Calculated properties

## cubic magnesium cadmium gallium oxide (MgCdGa4O8) [F-43m, cubic], -2% [110] uniaxial strain
GFN1-xTB (tight binding) results
strain energy: 1.332 meV per atom
stress along the uniaxial loading direction (positive for tension): -1.819 GPa

## Ga3AlN4 [P-43m], +1% uniaxial strain along [111]
rSCAN results
strain energy: 1.273 meV per atom
stress along the uniaxial loading direction (positive for tension): 3.929 GPa